L10 CoPt | SevenNet-0 (machine-learned potential) (remark: without LO-TO splitting) | top optical phonon: 161 cm⁻¹
TiMoAl4 (space group Amm2) | PET-OMat-S (machine-learned potential) (remark: without LO-TO splitting) | top optical phonon: 353 cm⁻¹